DFT results

r2SCAN meta-GGA gives RuMg<sub>3</sub>Y<sub>4</sub> in P4/mmm a width of hyperbolic range of 0.00 eV and a mean interband ε2 from 800 to 2500 nm of 31. r²SCAN+rVV10 shifted to the HSE06 gap gives Li<sub>2</sub>Rb<sub>2</sub>P<sub>2</sub>Se<sub>6</sub> in C2/m a refractive index at 589 nm (nearly perpendicular to the ab plane) of 2.15, a refractive index at 589 nm (at 7° from a) of 2.29 and a refractive index at 589 nm (along b) of 2.40.